Computed values

[HSE06] Gd2TeO6 (P212121): HSE06 Young's modulus = 164 GPa, shear modulus (HSE06) = 63 GPa, Heyd–Scuseria–Ernzerhof (HSE06) bulk modulus B = 136 GPa, specific stiffness (E/ρ) = 22.6 GPa cm³/g
[HSE06] Cs2SnGe3O9 (P63/m): net magnetization = 0.00 μB per atom